Computed values

Q: What does DFT-PBE give for Au4Ge4La3 (Immm) (spin-restricted)?
A: The formation energy from the elements is -0.74 eV/atom.

Q: What does DFT-r2SCAN give for CeGaSi2 (P-3m1)?
A: The formation energy from the elements is -0.48 eV/atom.

Task: estimate the DFT-r2SCAN result for AuB2LiS5 (C2221).
Answer: formation energy from the elements -0.56 eV/atom

Task: estimate the DFT-PBE result for LuO4Ta (P21).
Answer: formation energy from the elements -3.15 eV/atom

Task: estimate the r2SCAN+U result for CrO(AsO4) (Cc).
Answer: formation energy from the elements -1.52 eV/atom

Q: What does r2SCAN+rVV10 give for AuKO2 (Cmcm)?
A: The formation energy from the elements is -0.92 eV/atom.

Task: estimate the r2SCAN+U+rVV10 result for Cl6Cs2CuFe (I4/mmm).
Answer: formation energy from the elements -1.53 eV/atom

Task: estimate the r2SCAN+rVV10 result for BaLa2O4 (I-42d).
Answer: formation energy from the elements -3.40 eV/atom